rhombohedral Sb4Se3 (R-3m, #166), under uniaxial strain of +2% in the [1-100] direction, other dimensions fixed by rev-vdW-DF2 → energy relative to the unstrained cell 2.956 meV/atom, uniaxial stress, positive in tension 1.584 GPa